{"formula": "ionizing collision of an electron with a free SiFCl molecule producing SiCl + F⁺ + 2e", "xc": "B2GP-PLYP-D3(BJ)//ωB97X-D3(BJ)", "remark": "not checked against measurements", "thermochemical threshold energy at 0 K [eV]": 23.65}
{"formula": "gas-phase formation of CH3N(CH3)SiH2SiCl3 and H2 from SiH3N(CH3)2 and SiHCl3 by silylation", "xc": "CCSD(T)//ωB97X-D3(BJ)", "remark": "not checked against measurements", "activation enthalpy at 298 K (from separated reactants, singlet path) [kJ/mol]": 225.8}
{"formula": "SiF3(CH3) + H2O → CH4 + SiF3(OH) (in water)", "case": "undissociated molecules at 1 mol/L in pure water, no explicit solvent", "xc": "ωB97M-V/SMD//B3LYP-D4", "remark": "checked against only a few measurements", "Gibbs energy of reaction at 25 °C [kJ/mol]": -81.3, "electronic energy of reaction [kJ/mol]": -70.7}
{"formula": "InGaZnO4 in a low-density amorphous state at 5.24 g/cm³", "case": "O atom (of a hydroxyl; neighbours In at 2.14 Å (which has 6 O), In at 2.17 Å (5 O); H at 0.967 Å; 0.97 Å from the defect) at interstitial H (charge +1; as a hydroxyl; nearest metals In at 2.6 Å, In at 2.7 Å, Ga at 3.0 Å, Ga at 3.1 Å and Zn at 3.1 Å)", "xc": "r2SCAN with half a core hole", "remark": "such values missed their lab check; a learned potential made the glass", "shift of the onset of the O K-edge absorption (relative to the same atom without the defect) [eV]": 2.25, "shift of the centroid of the O K-edge absorption (relative to the same atom without the defect) [eV]": 1.19}
{"formula": "gas-phase dissociation SiEtCl2 → SiEtCl + Cl", "xc": "r2SCAN-D4//ωB97X-D3(BJ)", "remark": "not checked against measurements", "bond dissociation energy at 0 K [eV]": 3.71}
{"formula": "In-doped 4H-SiC (P6₃mc, 1.0×10²¹ cm⁻³, 2.08% of Si sites substituted)", "case": "periodic array of neutral dopants, site beside 4 C (hexagonal), at the undoped r2SCAN lattice, site symmetry 3m, no spin-orbit coupling", "xc": "TASK on r2SCAN geometries", "remark": "not checked against measurements; another form is close in energy, and other methods may prefer it", "shift on doping of the lowest level into which the valence band edge splits [eV]": -0.374, "spectral weight of the lowest level into which the valence band edge splits [%]": 19, "shift on doping of the second-lowest level into which the valence band edge splits [eV]": 0.127, "spectral weight of the second-lowest level into which the valence band edge splits [%]": 77}
{"formula": "amorphous Si2N2O functionalized with NH2 at 1.7/nm², OH at 3.4/nm² and NH at 3.4/nm²", "case": "reaction O-H* + SiMe3(NMe2) → O-SiMe3* + HNMe2 (SiMe3(NMe2) = (dimethylamino)trimethylsilane), 1.18 nm² cell, gas at 10 Pa", "xc": "transition-state theory on ωB97M-V//r2SCAN+rVV10", "remark": "r2SCAN+rVV10 missed its lab check on sticking probabilities; its edge-sharing tetrahedra may be unusually reactive; one patch of a glass that a learned potential made; the slab has a lower form", "log10 of the net rate per site in s⁻¹, ignoring competing reactions (150 °C)": -0.5, "log10 of the net rate per site in s⁻¹, ignoring competing reactions (250 °C)": -0.9, "log10 of the net rate per site in s⁻¹, ignoring competing reactions (350 °C)": -1.2, "log10 of the net rate per site in s⁻¹, ignoring competing reactions (450 °C)": -1.4}
{"formula": "chd adsorbed on Si-terminated tetragonal MoSi2(112)", "case": "chd: 1,3-cyclohexadiene", "xc": "RPBE//rev-vdW-DF2", "remark": "the same calculation in rev-vdW-DF2 missed its lab check on binding energies", "harmonic free energy of adsorption at 10 Pa (200 °C) [eV]": 0.57, "harmonic free energy of adsorption at 10 Pa (300 °C) [eV]": 0.86, "harmonic free energy of adsorption at 10 Pa (400 °C) [eV]": 1.14}
{"formula": "dissociation of gaseous Fe(O2CH) into Fe and O2CH", "xc": "ωB97M-V//ωB97X-D3(BJ)", "remark": "not checked against measurements; a ground state's spin is unsure", "bond dissociation energy at 0 K [eV]": 3.60}
{"formula": "gas-phase ion-pair formation e⁻ + Rh(acac)(C2H4)2 → Rh(acac)(C2H4)⁻ + C2H4⁺ + e⁻", "case": "acac: acetylacetonato", "xc": "B2GP-PLYP-D3(BJ)//ωB97X-D3(BJ)", "remark": "not checked against measurements", "thermochemical threshold energy at 0 K [eV]": 11.29}
{"formula": "gadolinium-doped wurtzite Al0.67Sc0.33N (4.17% of cation sites)", "case": "stress-free, one quasi-random Al30Sc16Gd2N48 cell, single domain", "xc": "r2SCAN+rVV10", "remark": "not checked against measurements", "elastic constant C11 [GPa]": 296, "elastic constant C12 [GPa]": 150, "elastic constant C13 [GPa]": 132, "elastic constant C33 [GPa]": 199, "elastic constant C44 [GPa]": 99}
{"formula": "a-InGaZnO (In:Ga:Zn = 1:1:2)", "case": "O atom (bonded to 1 In, 1 Ga and 1 Zn; to 1 In, 1 Ga and 2 Zn without the defect; 3.14 Å from the defect) at interstitial H (charge +1; as a hydroxyl; nearest metals Zn at 2.2 Å, Zn at 2.5 Å, Zn at 2.5 Å, In at 2.7 Å and Zn at 3.1 Å)", "xc": "DFT (r2SCAN)", "remark": "such values missed their lab check; a learned potential made the glass", "quadrupole coupling C_Q of ¹⁷O [MHz]": 4.00, "field-gradient asymmetry η": 0.25}